Simulation summary

crystal & system & method & remark & Gibbs free energy of association of the separated reactants into the reactant complex at 25 °C [kJ/mol] & relative Gibbs energy of TS1 (Si-O formation, 25 °C, separated reactants taken as zero) [kJ/mol] & Gibbs free energy of the first intermediate (adduct) relative to the separated reactants at 25 °C [kJ/mol] & ΔG(separated reactants → TS2) at 25 °C (H transfer) [kJ/mol] & Gibbs free energy of the second intermediate (adduct) relative to the separated reactants at 25 °C [kJ/mol] & ΔG(separated reactants → adduct IM3) at 25 °C [kJ/mol] \\
\hline
H$_3$PO$_4$-aided aqueous reaction of water with the SiO$_2$ model cluster Si(OH)F$_2$-OSiH$_3$ that breaks the Si–O bond & 3 further explicit waters, etchant at 1 mol/L, associative path & r2SCAN-D4/SMD//B3LYP-D4 & this method missed its lab check & 7.9 & 36.5 & 30.2 & 28.0 & 28.9 & 33.5 \\